Crystal & Case & Method & Remark & Segregation energy relative to a substitutional site in bulk TiSi$_{2}$ (negative = favorable segregation) [eV] \\
\hline
Ag-for-Si substitution at the (011) twin interface in TiSi$_{2}$ with the C54 structure & in place of one silicon atom 1.1 Å off the boundary plane, one impurity atom per 1.13 nm², indexed with a < b < c & DFT (r2SCAN) & not checked against measurements & -0.37 \\